Calculated properties

gaseous Y(NEtMe)(OH), name: (ethylmethylamido)(hydroxo)yttrium
functional: ωB97M-V//ωB97X-D3(BJ)
remark: not checked against measurements
adiabatic EA: 0.74 eV

gaseous Hf(CF3)(NMe2)3, name: tris(dimethylamido)(trifluoromethyl)hafnium
functional: ωB97M-V//ωB97X-D3(BJ)
remark: not checked against measurements; the ion is at best metastable; a dipole-bound anion wouldn't show in this basis
adiabatic EA: -0.19 eV

gaseous Cu(nacnac)(CNMe), name: (N,N'-dimethyl-2,4-pentanediiminato)(methyl isocyanide)copper
functional: B2GP-PLYP-D3(BJ)//ωB97X-D3(BJ)
remark: not checked against measurements; the ion is at best metastable; a dipole-bound anion wouldn't show in this basis
adiabatic EA: -0.32 eV

gaseous NbF4(NCMe), name: (acetonitrile)tetrafluoroniobium
functional: ωB97M-V//ωB97X-D3(BJ)
remark: not checked against measurements
EA_ad (rearranged anion structure): 2.12 eV

gaseous MgCp(iPr), name: (cyclopentadienyl)(isopropyl)magnesium
functional: CCSD(T)//ωB97X-D3(BJ)
remark: not checked against measurements; the ion is at best metastable
adiabatic EA: -0.01 eV
anion vertical electron detachment energy (VEDE): 0.45 eV

gaseous Cr(CO)5(PF3), name: pentacarbonyl(trifluorophosphine)chromium
functional: B2GP-PLYP-D3(BJ)//ωB97X-D3(BJ)
remark: not checked against measurements
adiabatic EA: 0.60 eV
anion vertical electron detachment energy (VEDE): 3.34 eV

gaseous RuH(iPr-amd)(CO), name: carbonyl(N,N'-diisopropylacetamidinato)hydridoruthenium
functional: ωB97M-V//ωB97X-D3(BJ)
remark: not checked against measurements
adiabatic EA: 1.44 eV

gaseous SbCl(NEt2), name: chloro(diethylamido)antimony
functional: ωB97M-V//ωB97X-D3(BJ)
remark: not checked against measurements
adiabatic EA: 1.55 eV